* bare GaN(10-10), reaction NH3(g) → NH2* + H* (dissociative adsorption; NH2 goes to the In atom and H to the N atom) at two bonded surface atoms (bare In and bare N), slab model with a 1.32 nm² lateral cell: rev-vdW-DF2//r2SCAN+rVV10 (remark: not checked against measurements) E_ads before reaction (negative = bound) -1.53 eV, E_rxn (product vs. separated reactants) -1.83 eV